First-principles data

[DFT (r2SCAN)] ZrO2 (polar orthorhombic Pca2₁) doped with Sr on 3.12% of the cation sublattice and charge-balanced by vacancies on 1.56% of O sites, coherent with the (111) plane of the polar phase at -1% biaxial strain, in its own most stable orientation, one SQS supercell (Zr31SrO63) (remark: not checked against measurements): energy relative to the polar Pca21 film = 0.0 meV per formula unit
[HSE06 on r²SCAN+rVV10 geometries] P21/c HfO2 with 3.12% of the cations replaced by Sr, charge-balanced by O vacancies at 1.56% site concentration, coherent with the (001) plane of the polar phase at -3% biaxial strain, in its own most stable orientation, one SQS supercell (Hf31SrO63) (remark: not checked against measurements): energy relative to the polar Pca21 film = -42.4 meV per formula unit
[r²SCAN+rVV10] antipolar orthorhombic (Pbca) HfO2, clamped to the polar phase's (111) plane at +1% biaxial strain, in its own lowest orientation (remark: not checked against measurements): energy relative to the polar Pca21 film = -14.5 meV per formula unit
[DFT (LDA)] antipolar orthorhombic Pbca ZrO2 with a gadolinium cation fraction of 6.25% and a compensating oxygen-vacancy concentration of 1.56% of O sites, coherent with the (111) plane of the polar phase at +2% biaxial strain, in its own most stable orientation, one SQS supercell (Zr30Gd2O63) (remark: not checked against measurements): energy relative to the polar Pca21 film = -6.7 meV per formula unit
[DFT-PBEsol] Pbcn-phase HfO2 with Si substituting 6.25% of the cations, coherent with the (111) plane of the polar phase at +2% biaxial strain, in its own most stable orientation, one SQS supercell (Hf30Si2O64) (remark: not checked against measurements; the polar phase is strongly distorted): energy relative to the polar Pca21 film = 15.0 meV per formula unit
[DFT (r2SCAN)] Hf0.5Zr0.5O2 in the tetragonal P42/nmc structure with Sc replacing 6.25% of the cations, charge-balanced by vacancies on 1.56% of the O sites, coherent with the (111) plane of the polar phase at +3% biaxial strain, in its own most stable orientation, one SQS supercell (Hf15Zr15Sc2O63) (remark: the same calculation in r2SCAN+rVV10 missed its lab check; the tetragonal cell is distorted, and is tetragonal only on average): energy relative to the polar Pca21 film = -3.8 meV per formula unit
[HSE06 on r²SCAN+rVV10 geometries] polar orthorhombic (Pca21) Hf0.5Zr0.5O2 with Gd on 6.25% of the cation sites and compensating vacancies on 1.56% of the O sites, clamped to the polar phase's (001) plane at +1% biaxial strain, in its own lowest orientation, one quasi-random Hf15Zr15Gd2O63 cell (remark: not checked against measurements): energy relative to the polar Pca21 film = -4.2 meV per formula unit
[DFT (LDA)] Hf0.5Zr0.5O2 in the tetragonal P42/nmc structure with La replacing 6.25% of the cations, charge-balanced by vacancies on 1.56% of the O sites, coherent with the (111) plane of the polar phase at -1% biaxial strain, in its own most stable orientation, one SQS supercell (Hf15Zr15La2O63) (remark: the same calculation in r2SCAN+rVV10 missed its lab check; the tetragonal cell is distorted, and is tetragonal only on average): energy relative to the polar Pca21 film = -2.1 meV per formula unit